Simulation summary

HSE06 run on Mo1 Pd1 Pt1 (No. 65), 1 + 1 superlattice finished: cell volume per atom = 14.9 Å³ per atom
r²SCAN run on Ag2 Cd2 Ga1 In1 (No. 6) finished: cell volume per atom = 20.0 Å³ per atom
GGA-PBEsol run on InSn (P4/nmm), 2 + 2 superlattice finished: cell volume per atom = 26.0 Å³ per atom
r²SCAN run on Al2 Au2 Hf1 Ni2 Zr1 (No. 164), 2 + 2 superlattice finished: cell volume per atom = 16.3 Å³ per atom